Computed values

Ag(100) deposited on Lu2Si2O7(110) by r2SCAN+rVV10 (remark: this method failed a lab check: work of separation) → interface separation energy 0.692 J/m2